Relaxed structures from a DFT study of randomly placed Cu atoms on Ta sites in Ta (Im-3m); 12.0 per 100 lattice sites

They can include metastable forms, forms that only their symmetry keeps from distorting, and reference structures, such as a clean host or a free molecule. Many lattices were held, and may come from another functional. Learned potentials proposed many of the starting structures, and made any amorphous part.

A periodic cell (24 Cu and 176 Ta atoms), relaxed in PBEsol with the lattice free:
200
Lattice="-3.2073 -6.437 -13.0347 3.2118 -12.8816 6.5197 -14.4913 -1.6126 4.9043" pbc="T T T"
Ta -4.763 -8.022 -11.402
Ta -6.429 -9.678 -9.792
Ta -3.167 -9.655 -9.77
Ta -6.405 -6.425 -9.796
Ta -3.174 -6.448 -9.766
Ta -4.8 -11.293 -8.157
Ta -1.555 -11.343 -8.162
Ta -11.321 -8.072 -8.162
Ta -8.074 -8.067 -8.154
Cu -1.461 -14.502 -8.123
Ta -8.094 -11.276 -8.146
Ta -14.545 -7.993 -8.148
Ta -4.805 -8.04 -8.113
Ta -4.779 -4.8 -8.139
Ta -3.154 -16.05 -6.561
Ta -9.692 -12.873 -6.556
Ta -3.162 -12.939 -6.583
Cu -9.702 -9.656 -6.553
Ta -6.461 -16.082 -6.523
Ta -6.437 -12.893 -6.513
Ta -12.891 -9.682 -6.513
Ta -6.396 -9.687 -6.514
Ta -3.124 -9.713 -6.512
Ta -16.077 -9.649 -6.525
Ta -3.177 -6.482 -6.518
Ta -12.925 -6.43 -6.504
Ta -9.674 -6.435 -6.531
Ta -6.423 -6.439 -6.522
Cu -12.887 -12.871 -6.361
Ta -4.87 -17.697 -4.917
Ta -1.559 -17.663 -4.901
Ta -8.167 -17.637 -4.946
Ta -14.451 -14.541 -4.895
Ta -11.208 -14.521 -4.905
Ta -8.131 -14.525 -4.911
Ta -4.792 -14.486 -4.908
Ta -1.482 -14.447 -4.945
Ta -14.485 -11.266 -4.855
Ta -11.253 -11.288 -4.923
Ta -8.08 -11.277 -4.918
Ta -4.77 -11.283 -4.884
Ta -1.487 -11.316 -4.913
Ta -14.488 -8.106 -4.855
Ta -11.296 -8.075 -4.885
Ta -8.055 -8.057 -4.908
Ta -4.788 -8.079 -4.903
Ta -1.518 -8.052 -4.908
Ta -8.042 -4.824 -4.876
Ta -4.815 -4.817 -4.861
Ta -1.598 -4.886 -4.838
Cu -3.221 -6.518 -3.372
Ta -9.71 -19.284 -3.274
Ta -6.487 -19.3 -3.261
Ta -12.831 -16.134 -3.303
Ta -6.451 -16.093 -3.287
Ta -3.167 -16.069 -3.286
Ta 0.004 -16.076 -3.253
Ta -12.882 -12.895 -3.263
Ta -6.434 -12.886 -3.258
Ta -3.136 -12.885 -3.29
Ta -12.896 -9.674 -3.251
Ta -3.136 -9.666 -3.257
Ta -6.418 -6.463 -3.259
Ta -12.895 -6.447 -3.268
Ta -9.673 -6.444 -3.266
Ta -9.684 -12.9 -3.248
Cu 0.002 -12.89 -3.238
Cu -16.079 -9.66 -3.218
Ta -9.667 -9.666 -3.236
Ta -6.409 -9.659 -3.244
Ta -16.078 -6.455 -3.18
Ta -6.388 -3.249 -3.237
Ta -3.161 -3.195 -3.199
Cu -9.668 -16.095 -3.133
Cu -14.452 -14.551 -1.773
Ta -14.508 -11.289 -1.673
Ta -11.332 -11.291 -1.66
Cu -14.499 -8.096 -1.667
Ta -14.393 -20.827 -1.617
Ta -14.38 -17.792 -1.633
Ta -11.379 -17.757 -1.639
Ta -8.103 -17.713 -1.619
Ta -4.839 -17.716 -1.633
Ta -11.317 -14.511 -1.631
Ta -8.055 -14.476 -1.592
Ta -4.795 -14.474 -1.599
Ta -1.541 -14.429 -1.576
Ta -8.071 -11.293 -1.614
Ta -1.497 -11.26 -1.591
Ta -4.757 -11.239 -1.608
Ta -11.281 -8.056 -1.646
Ta -8.022 -8.042 -1.594
Ta -4.763 -8.009 -1.598
Ta -1.655 -8.037 -1.596
Ta -1.649 -5.024 -1.608
Ta -4.735 -4.915 -1.614
Ta -14.511 -4.844 -1.606
Ta -11.286 -4.842 -1.619
Ta -8.022 -4.811 -1.602
Cu -1.557 -1.549 -1.599
Cu -12.956 -9.64 -0.188
Ta -12.926 -16.057 0
Ta -9.736 -16.105 0.027
Ta -6.457 -16.079 0.003
Ta -3.214 -16.075 0.024
Ta -12.972 -12.941 -0.006
Ta -9.745 -12.862 0.031
Ta -6.445 -12.863 0.031
Ta -3.174 -12.867 0.029
Ta -9.699 -9.654 0.035
Ta -6.431 -9.652 0.033
Ta -12.939 -6.521 -0.017
Ta -9.724 -6.464 0.019
Ta -6.432 -6.457 0.037
Ta -9.665 -3.247 0.013
Ta -6.418 -3.235 -0.011
Ta -3.177 -3.2 -0.022
Ta 0.005 -3.224 -0.01
Ta 0.004 -16.109 0.052
Cu -0.003 -12.855 0.142
Ta -3.187 -9.671 0.058
Ta 0.018 -9.634 0.052
Ta 0.051 -6.448 0.084
Cu -12.86 -19.333 0.157
Cu -3.225 -6.494 0.155
Ta -8.082 -17.708 1.625
Ta 1.6 -14.489 1.635
Ta -11.341 -14.448 1.646
Ta -11.44 -11.195 1.633
Ta -11.396 -8.177 1.625
Ta -11.338 -4.831 1.597
Ta -4.839 -4.822 1.624
Ta -1.63 -4.841 1.626
Ta -8.08 -1.624 1.622
Ta -4.837 -1.617 1.615
Ta -11.316 -17.714 1.669
Ta -8.051 -14.493 1.669
Ta -4.806 -14.47 1.698
Ta -1.606 -14.464 1.69
Ta -4.819 -11.272 1.71
Ta -1.6 -11.262 1.711
Ta -14.426 -11.159 1.658
Ta -8.1 -11.249 1.703
Ta 1.607 -11.234 1.651
Ta -14.389 -8.16 1.685
Ta -4.846 -8.068 1.678
Ta -1.584 -8.078 1.669
Ta -8.091 -7.996 1.703
Ta -14.528 -4.893 1.681
Ta -8.05 -4.865 1.677
Cu -9.841 -6.438 3.082
Cu -6.371 -6.427 3.232
Ta -9.729 -16.092 3.287
Cu -6.453 -16.132 3.269
Ta -12.953 -16.033 3.303
Ta -12.926 -12.905 3.315
Ta -9.737 -12.859 3.27
Ta -6.458 -12.884 3.296
Cu -3.219 -12.859 3.315
Ta 0.044 -12.833 3.316
Ta -9.733 -9.657 3.305
Ta -6.474 -9.608 3.314
Ta -3.252 -9.619 3.316
Ta 0.042 -9.602 3.335
Ta -12.895 -6.483 3.278
Ta 0.026 -6.481 3.318
Ta -3.224 -6.425 3.266
Ta -12.89 -3.216 3.25
Ta -9.696 -3.246 3.259
Ta -6.485 -3.241 3.262
Cu -12.815 -9.681 3.485
Ta -8.185 -7.883 4.815
Ta -8.166 -4.956 4.822
Ta -11.297 -14.452 4.928
Ta -8.021 -14.485 4.89
Ta -4.846 -14.491 4.868
Ta -1.624 -14.501 4.889
Cu -11.278 -11.265 4.905
Ta -1.636 -11.253 4.9
Ta -7.974 -11.245 4.921
Ta 1.662 -11.222 4.878
Ta -11.183 -7.956 4.908
Ta -4.88 -7.989 4.872
Cu -1.698 -8.039 4.902
Ta -11.238 -4.879 4.902
Ta -4.889 -11.284 4.962
Cu -6.484 -9.498 6.356
Ta -9.702 -16.084 6.532
Cu -6.444 -12.986 6.523
Ta -3.248 -12.869 6.524
Ta -9.644 -12.842 6.478
Ta 0.05 -12.828 6.513
Ta -12.823 -9.671 6.527
Ta -9.613 -9.637 6.509
Ta -12.859 -6.469 6.555
Ta -8.065 -14.49 8.137
Ta -7.925 -11.194 8.052
Ta -11.264 -14.453 8.175
Ta -11.183 -11.274 8.161
Cu -9.605 -12.865 9.636

A periodic cell (24 Cu and 176 Ta atoms), relaxed in PBEsol with the lattice free:
200
Lattice="-0.0063 -6.438 -12.9381 -12.9708 -6.433 3.2258 -6.5029 12.8882 -6.4781" pbc="T T T"
Cu -8.134 4.868 -17.856
Ta -9.752 3.243 -16.259
Ta -6.525 0.033 -16.17
Ta -13.01 3.253 -16.196
Ta -6.555 3.281 -16.183
Ta -6.529 6.414 -16.199
Ta -17.814 -1.593 -14.57
Ta -14.572 -1.588 -14.58
Ta -14.6 1.63 -14.558
Ta -11.371 1.617 -14.597
Ta -4.863 1.638 -14.564
Ta -8.136 1.652 -14.571
Ta -11.347 4.843 -14.598
Ta -11.345 -1.581 -14.544
Ta -8.11 -1.636 -14.538
Ta -4.893 -1.622 -14.546
Ta -17.859 1.593 -14.54
Ta -4.875 4.814 -14.538
Ta -8.146 4.851 -14.492
Cu -16.194 -3.212 -12.979
Ta -6.46 3.212 -12.958
Ta -9.767 6.499 -12.96
Ta -3.229 -6.43 -12.937
Ta -9.701 -3.282 -12.921
Ta -6.492 -3.26 -12.904
Ta -12.958 -3.243 -12.916
Ta -3.268 -3.218 -12.885
Ta -16.238 -0.001 -12.927
Ta -12.976 0.006 -12.941
Ta -9.742 -0.045 -12.946
Ta -6.495 -0.017 -12.936
Ta -3.265 0.015 -12.91
Ta -16.236 3.249 -12.913
Cu -9.775 3.202 -12.95
Ta -12.985 3.259 -12.92
Cu -6.509 6.463 -12.932
Ta -4.955 -8.003 -11.351
Ta -8.14 8.058 -11.368
Ta -11.276 -8.092 -11.319
Ta -8.175 -8.053 -11.344
Ta -14.587 -8.029 -11.336
Ta -11.374 -4.89 -11.312
Ta -14.619 -4.824 -11.348
Ta -4.888 -4.832 -11.332
Ta -1.651 -4.822 -11.281
Ta -8.092 -1.72 -11.256
Ta -14.606 -1.617 -11.328
Ta -11.4 -1.633 -11.279
Ta -4.883 -1.649 -11.281
Ta -1.643 -1.599 -11.267
Ta -17.875 1.585 -11.32
Ta -14.595 1.614 -11.312
Ta -11.337 1.613 -11.332
Ta -8.137 1.577 -11.347
Ta -4.881 1.579 -11.289
Ta -8.136 4.821 -11.341
Ta -4.914 4.843 -11.312
Ta -14.579 4.873 -11.296
Ta -11.332 4.858 -11.336
Ta -8.09 -4.807 -11.238
Ta -12.977 -9.655 -9.684
Ta -12.978 -6.451 -9.699
Ta -9.713 -6.429 -9.715
Ta -6.477 -6.391 -9.689
Ta -3.257 -6.42 -9.728
Cu -9.853 -3.239 -9.705
Ta -6.493 -0.074 -9.694
Ta -16.201 0.006 -9.7
Ta -12.969 0.038 -9.69
Ta -9.728 -0.028 -9.695
Ta -16.242 3.207 -9.702
Ta -9.712 3.222 -9.696
Ta -6.495 3.185 -9.727
Ta -13 6.416 -9.669
Ta -9.753 6.444 -9.747
Ta -6.533 6.439 -9.679
Ta -6.504 9.685 -9.724
Cu -9.708 -9.655 -9.574
Ta -16.166 -3.19 -9.581
Ta -13.129 -3.232 -9.635
Cu -6.332 -3.243 -9.591
Ta -3.332 -3.147 -9.557
Ta -3.281 -0.096 -9.608
Ta -12.955 3.289 -9.626
Ta -11.355 -8.037 -8.063
Ta -8.076 -7.976 -8.086
Cu -14.634 -4.978 -8.066
Cu -4.887 -4.894 -8.091
Ta -11.37 -4.839 -8.11
Ta -8.093 -4.76 -8.095
Ta -1.64 -4.847 -8.097
Ta -8.116 -1.69 -8.147
Ta -11.362 -1.605 -8.078
Cu -1.5 -1.606 -8.058
Ta -4.922 1.541 -8.061
Ta -17.858 1.611 -8.089
Ta -11.326 1.647 -8.085
Ta -8.123 1.571 -8.079
Ta -14.602 1.659 -8.08
Cu -14.72 4.837 -8.12
Ta -8.155 4.822 -8.091
Ta -4.876 4.805 -8.093
Ta -17.85 4.872 -8.11
Cu -11.23 4.87 -8.142
Ta -11.397 8.055 -8.104
Ta -8.195 8.059 -8.092
Ta -4.908 8.065 -8.073
Cu -5.045 -1.534 -8.036
Cu -14.584 -1.445 -8.045
Ta -13.038 -3.214 -6.561
Ta -6.464 -3.201 -6.56
Ta -3.26 -0.08 -6.56
Ta -12.949 6.371 -6.587
Ta -12.991 -9.672 -6.45
Ta -12.99 -6.455 -6.479
Ta -16.168 -3.24 -6.536
Ta -9.727 -3.203 -6.491
Ta -0.011 -3.218 -6.455
Ta -3.316 -3.138 -6.544
Cu -6.576 -0.068 -6.48
Ta -16.24 0.038 -6.466
Ta -12.959 0.091 -6.455
Ta -16.216 3.248 -6.483
Ta -6.546 3.211 -6.46
Ta -3.274 3.168 -6.509
Ta -12.946 3.32 -6.533
Cu -9.813 6.404 -6.471
Ta -6.53 6.449 -6.45
Ta -16.214 6.514 -6.536
Ta -9.792 9.712 -6.507
Ta -6.534 9.686 -6.461
Ta -9.72 -6.4 -6.44
Ta -6.486 -6.387 -6.426
Ta -9.71 -0.028 -6.448
Ta -9.773 3.284 -6.441
Ta -14.653 8.155 -4.953
Ta -14.609 -4.858 -4.902
Ta -11.373 -4.806 -4.933
Ta -4.881 -4.794 -4.88
Cu -8.073 -1.685 -4.857
Ta -14.594 -1.587 -4.891
Ta -11.339 -1.619 -4.907
Ta -4.936 -1.584 -4.908
Ta -1.65 -1.599 -4.895
Ta -11.297 1.628 -4.852
Ta -8.064 1.615 -4.856
Ta -14.581 1.661 -4.86
Ta -8.134 4.835 -4.852
Ta -4.903 4.825 -4.851
Ta -17.853 4.906 -4.874
Ta -14.578 4.914 -4.901
Ta -8.148 8.028 -4.862
Ta -11.404 8.079 -4.904
Ta -11.331 -8.051 -4.846
Ta -8.093 -4.697 -4.811
Ta -4.906 1.563 -4.842
Cu -11.342 4.875 -4.821
Ta -4.878 8.077 -4.845
Ta -12.923 -6.383 -3.27
Ta -12.963 -3.203 -3.318
Cu -9.797 -3.171 -3.342
Cu -6.399 -3.173 -3.291
Ta -3.287 -3.22 -3.273
Ta -16.207 0.013 -3.255
Ta -12.912 -0.007 -3.255
Ta -9.674 -0.021 -3.262
Ta -6.522 -0.049 -3.284
Ta -3.277 0.009 -3.26
Ta -16.215 3.238 -3.269
Ta -12.956 3.252 -3.274
Ta -16.21 6.492 -3.276
Ta -12.988 6.493 -3.308
Ta -9.759 6.455 -3.262
Ta -9.716 -6.393 -3.243
Ta -9.716 3.218 -3.231
Cu -6.507 3.222 -3.222
Ta -3.232 3.208 -3.242
Ta -3.251 6.424 -3.233
Ta -8.131 -1.688 -1.763
Ta -14.57 -4.817 -1.651
Ta -11.263 -4.704 -1.669
Ta -8.103 -4.713 -1.683
Cu -11.264 -1.655 -1.689
Ta -14.611 -1.62 -1.641
Ta -1.658 -1.606 -1.64
Ta -4.932 -1.543 -1.634
Ta -8.072 1.518 -1.605
Ta -14.579 1.613 -1.64
Ta -11.31 1.595 -1.605
Ta -4.904 1.609 -1.622
Ta -1.618 1.621 -1.614
Ta -6.541 -3.186 -0.072
Cu -9.745 -3.139 -0.093
Ta -12.95 -6.378 -0.024
Ta -12.916 -3.178 -0.047
Ta -9.73 -0.073 -0.035
Ta -12.944 -0.041 -0.037
Cu -6.564 -0.018 0
Ta -11.283 -4.732 1.592
Ta -12.95 -6.412 3.214

A periodic cell (24 Cu and 176 Ta atoms), relaxed in PBEsol with the lattice free:
200
Lattice="0.0028 -6.4722 12.9328 -0.0069 -12.9701 -6.479 16.1372 0.0055 0.0063" pbc="T T T"
Ta 1.554 -11.416 -4.907
Ta 4.729 -11.377 -4.903
Ta 14.612 -11.361 -4.929
Ta 11.389 -11.32 -4.882
Cu 8.062 -11.358 -4.837
Ta 6.453 -12.967 -3.264
Ta 6.439 -9.76 -3.259
Ta 9.688 -9.757 -3.299
Ta 3.191 -9.74 -3.291
Ta 16.105 -9.73 -3.252
Ta 3.166 -12.976 -3.238
Ta 9.675 -12.956 -3.225
Cu 16.112 -12.956 -3.164
Ta 12.927 -12.948 -3.244
Ta 12.919 -9.739 -3.234
Ta 4.797 -11.336 -1.65
Ta 1.581 -8.121 -1.65
Ta 11.296 -8.116 -1.655
Ta 8.064 -4.84 -1.661
Ta 11.299 -4.845 -1.677
Ta 1.553 -14.559 -1.595
Ta 4.812 -14.581 -1.626
Ta 8.061 -14.586 -1.632
Ta 11.289 -14.623 -1.569
Ta 14.5 -14.603 -1.56
Ta 8.071 -11.36 -1.595
Ta 11.311 -11.38 -1.596
Ta 14.52 -11.35 -1.571
Ta 1.573 -11.342 -1.612
Ta 4.825 -8.101 -1.625
Ta 8.075 -8.13 -1.644
Ta 14.504 -8.116 -1.629
Ta 1.632 -4.869 -1.636
Ta 14.545 -4.86 -1.642
Ta 4.816 -4.846 -1.633
Ta 3.18 -3.214 -0.055
Ta 6.456 -16.176 0.011
Ta 16.115 -16.215 0.046
Ta 6.42 -12.958 -0.004
Ta 9.68 -13.034 0.046
Ta 12.883 -12.997 0.035
Ta 3.204 -12.941 0.021
Ta 9.716 -9.772 0.015
Ta 3.188 -9.715 0.047
Ta 6.451 -9.746 -0.001
Ta 3.195 -6.471 0.007
Ta 6.468 -6.484 -0.005
Ta 9.728 -6.483 0.007
Ta 12.916 -6.506 -0.01
Ta 16.092 -6.483 0.046
Ta 0.007 -3.228 -0.031
Ta 6.426 -3.185 -0.036
Ta 9.698 -3.169 -0.047
Ta 12.944 -3.24 -0.026
Ta 3.239 -16.2 0.052
Ta 16.101 -12.962 0.095
Ta 12.917 -9.718 0.084
Ta 16.083 -9.704 0.089
Ta 4.77 -1.572 1.547
Ta 14.475 -14.651 1.604
Ta 4.856 -14.564 1.641
Cu 7.991 -14.59 1.569
Ta 4.844 -8.106 1.643
Ta 8.099 -8.104 1.643
Ta 8.093 -4.855 1.596
Ta 11.308 -4.858 1.618
Ta 1.58 -4.828 1.625
Ta 4.843 -4.832 1.598
Ta 1.598 -1.592 1.594
Ta 8.062 -1.594 1.572
Ta 11.341 -1.581 1.603
Ta 14.604 -1.558 1.616
Ta 1.581 -14.582 1.667
Ta 11.34 -14.627 1.692
Ta 1.577 -11.351 1.669
Ta 8.069 -11.381 1.681
Ta 11.343 -11.418 1.718
Ta 14.523 -11.446 1.71
Ta 4.819 -11.347 1.668
Ta 1.582 -8.08 1.671
Ta 11.346 -8.108 1.657
Cu 14.498 -8.064 1.69
Ta 14.478 -4.861 1.659
Cu 6.49 -16.109 3.221
Ta 9.63 -16.088 3.228
Cu 16.08 -16.139 3.249
Ta 9.729 -6.506 3.237
Cu 12.916 -6.503 3.228
Ta 16.128 -6.489 3.248
Ta 3.214 -6.449 3.242
Ta 16.094 -3.253 3.246
Ta 3.198 -3.218 3.24
Ta 6.463 -3.206 3.223
Ta 12.909 -3.224 3.241
Ta 3.237 -16.142 3.255
Ta 12.937 -16.131 3.327
Cu 13.003 -13.103 3.321
Ta 16.097 -13.058 3.321
Ta 3.238 -12.976 3.266
Ta 6.474 -13.032 3.285
Ta 9.594 -13.019 3.271
Ta 9.757 -9.775 3.282
Ta 0.043 -9.717 3.336
Ta 3.144 -9.714 3.324
Ta 6.452 -9.737 3.261
Ta 12.949 -9.703 3.259
Ta 6.451 -6.466 3.256
Ta 9.71 -3.235 3.254
Cu 1.526 -17.661 4.731
Ta 4.841 -17.799 4.835
Ta 11.29 -17.77 4.791
Ta 14.561 -17.801 4.767
Ta 8.088 -17.75 4.766
Ta 1.617 -14.583 4.847
Cu 1.628 -11.475 4.774
Ta 11.33 -11.492 4.833
Ta 14.554 -11.361 4.842
Ta 14.516 -8.071 4.798
Cu 11.365 -8.036 4.787
Ta 11.354 -4.858 4.831
Ta 4.81 -14.577 4.88
Cu 8.023 -14.6 4.938
Ta 11.254 -14.596 4.862
Cu 14.575 -14.636 4.869
Ta 4.81 -11.365 4.896
Ta 8.088 -11.378 4.889
Ta 4.806 -8.092 4.887
Ta 8.092 -8.094 4.858
Cu 1.614 -7.95 4.885
Ta 4.828 -4.851 4.887
Ta 14.49 -4.86 4.893
Ta 1.577 -4.819 4.897
Ta 8.121 -4.846 4.894
Ta 6.484 -19.368 6.414
Ta 9.628 -16.259 6.417
Ta -0.003 -16.179 6.405
Ta 3.177 -16.249 6.404
Cu 12.99 -16.202 6.373
Ta 13.012 -13.032 6.377
Ta 3.102 -9.774 6.397
Ta 0.092 -9.715 6.42
Ta 12.958 -9.725 6.379
Ta 9.735 -9.649 6.415
Ta 9.719 -19.367 6.472
Ta 6.418 -16.209 6.484
Ta 6.424 -12.977 6.47
Cu 9.622 -13.009 6.453
Ta 0.122 -12.92 6.462
Cu 3.14 -12.858 6.502
Ta 6.392 -9.734 6.482
Ta 3.208 -6.477 6.531
Ta 12.881 -6.51 6.458
Ta 16.092 -6.462 6.495
Ta 6.489 -6.441 6.501
Ta 9.775 -6.416 6.452
Ta 9.67 -3.267 6.54
Cu 12.845 -3.257 6.495
Ta 1.6 -14.606 8.026
Ta 4.804 -14.565 8.041
Ta 8.043 -14.584 8.044
Ta 11.305 -14.618 7.969
Ta 14.534 -14.597 8.028
Ta 11.279 -11.378 7.974
Ta 14.56 -11.364 8.012
Ta 8.041 -11.322 8.044
Ta 14.555 -8.091 8.037
Cu 1.67 -11.303 8.143
Ta 4.761 -11.294 8.103
Ta 1.66 -8.109 8.114
Ta 4.805 -8.092 8.11
Ta 8.099 -8.067 8.062
Ta 11.334 -8.077 8.061
Ta 8.094 -4.831 8.122
Cu 11.348 -4.787 8.147
Ta 14.466 -4.793 8.101
Ta 1.601 -4.833 8.167
Ta 4.866 -4.821 8.15
Ta 9.671 -13.006 9.649
Ta 12.923 -12.973 9.619
Ta 0.042 -9.749 9.638
Ta 9.719 -9.719 9.611
Ta 12.941 -9.702 9.633
Cu 9.738 -6.432 9.643
Ta 3.177 -12.953 9.677
Ta 6.408 -12.962 9.651
Ta 0.01 -12.941 9.66
Cu 3.209 -9.724 9.713
Ta 6.449 -9.69 9.681
Ta 0.03 -6.512 9.67
Ta 6.448 -6.433 9.702
Ta 12.94 -6.428 9.658
Ta 3.143 -6.434 9.778
Cu 1.644 -8.222 11.227
Ta 4.812 -8.06 11.275
Ta 14.552 -8.084 11.292
Ta 8.104 -8.017 11.263
Ta 11.319 -8.041 11.278
Ta 0.126 -6.45 12.727
Cu 3.125 -6.493 12.783
Ta 12.971 -6.44 12.882
